First-principles data

compound; space group; method; result
Li3Ge2Cl7; Cmc2_1, No. 36; HSE06; "computed E_g^dir 4.47 eV; computed band gap including spin-orbit coupling 4.33 eV"
Sc2Mg; Cmcm, No. 63; r²SCAN; "spectral reflectance R(λ) at 450 nm 56 %; spectral reflectance R(λ) at 550 nm 59 %; spectral reflectance R(λ) at 633 nm 60 %; spectral reflectance R(λ) at 650 nm 60 %"